{"compound": "Nb2ZrTiO8", "space_group": "P-42m", "method": "HSEsol", "remark": "doubtful: the step to a band edge, which was taken from another method's bands, may not hold here", "calculated bandgap [eV]": 0.00}
{"compound": "TiTaC", "space_group": "Imma", "method": "PBE", "calculated bandgap [eV]": 0.00}
{"compound": "Rb6ClBr5", "space_group": "C2/m", "system": "biaxially strained by +0.5% in the (100) plane", "method": "PBEsol", "calculated bandgap [eV]": 4.10}
{"compound": "ordered Sn0.25Ge0.25Si0.5O2", "space_group": "P1", "system": "biaxially strained by +2.4% in the (001) plane", "method": "HSE06@PBE", "calculated bandgap [eV]": 5.05}